Task: estimate the r2SCAN result for a neutral indium-on-arsenic antisite defect (InAs) (site 3 of 3) in In₆P₂As₃Sb (space group C2, monoclinic) (36-atom cell, from the pure elements).
Answer: formation energy 2.16 eV

Q: What does HSE06 give for a neutral Zn interstitial in Sr2CuZn2Sb3 (space group P63/mmc) (48-atom cell, from the pure elements) (remark: doubtful: it includes the strain energy of another functional's geometry)?
A: The formation energy is 1.41 eV.

Q: What does PBEsol give for a neutral vacant oxygen site (VO) (site 1 of 3) in huntite-type Al₃DyB₄O₁₂ (40-atom cell, from the pure elements)?
A: The formation energy is 6.57 eV.

Task: estimate the SOGGA result for a neutral Rh vacancy in NbRhCo2 (space group P4/mmm) (32-atom cell, from the pure elements) (remark: doubtful: it includes the strain energy of another functional's geometry).
Answer: formation energy 3.17 eV

Task: estimate the HSE06 result for a neutral vacant oxygen site (VO) (site 4 of 5) in NbTaY₆O₁₄ (space group C2/m, monoclinic) (44-atom cell, from the pure elements).
Answer: formation energy 6.79 eV

Task: estimate the PBEsol result for a neutral vacant scandium site (VSc) in AlIrSc₂ (space group Fm3̄m, cubic) (32-atom cell, from the pure elements).
Answer: formation energy 0.87 eV

Q: What does HSE06 give for a neutral Ag vacancy (site 1 of 4) in Ag5Al3 (space group Cm) (32-atom cell, Ag-rich) (remark: doubtful: it includes the strain energy of another functional's geometry)?
A: The formation energy is 0.61 eV.

Q: What does PBEsol+D3(BJ) give for a neutral vacant zinc site (VZn) (site 3 of 3) in ZnMgSe₂ (space group P3m1, trigonal) (36-atom cell, from the pure elements) (remark: doubtful: it includes the strain energy of another functional's geometry)?
A: The formation energy is 3.68 eV.

Task: estimate the PET-OMat-S (machine-learned potential) result for a neutral vacant aluminum site (VAl) in AlMn₃Sc₂ (space group R3̄m, rhombohedral) (24-atom cell, from the pure elements).
Answer: formation energy 2.70 eV

Q: What does optB86b-vdW give for a neutral vacant arsenic site (VAs) in Al₄AsSb₃ (space group I4̄2m, tetragonal) (32-atom cell, from the pure elements) (remark: doubtful: it includes the strain energy of another functional's geometry)?
A: The formation energy is 3.55 eV.

Task: estimate the PET-OMat-S (machine-learned potential) result for a neutral vacant iron site (VFe) in Al₈Fe₄Lu (space group I4/mmm, tetragonal) (26-atom cell, from the pure elements).
Answer: formation energy 1.86 eV

Task: estimate the rMS-RPBEl result for neutral interstitial hafnium (Hfᵢ) in Bi₂Pd₉Hf (space group P4/mmm, tetragonal) (24-atom cell, from the pure elements) (remark: doubtful: it includes the strain energy of another functional's geometry).
Answer: formation energy 5.66 eV

Q: What does LDA give for a neutral Nb-on-V antisite in HfNb2VN4 (space group P3m1) (32-atom cell, from the pure elements) (remark: doubtful: it includes the strain energy of another functional's geometry)?
A: The formation energy is -0.86 eV.

Task: estimate the PBEsol result for a neutral vacant molybdenum site (VMo) in MoW₆Nb (space group P4/mmm, tetragonal) (32-atom cell, from the pure elements).
Answer: formation energy 3.96 eV

Task: estimate the PBEsol result for a neutral sodium-on-lithium antisite defect (NaLi) in LiNaH₂S₂ (space group C2, monoclinic) (24-atom cell, from the pure elements).
Answer: formation energy 0.54 eV

Task: estimate the r²SCAN+SOC result for a neutral Al vacancy (site 2 of 5) in Pt3Cu2Al10 (space group C2/m) (45-atom cell, from the pure elements) (remark: doubtful: it includes the strain energy of another functional's geometry).
Answer: formation energy 2.39 eV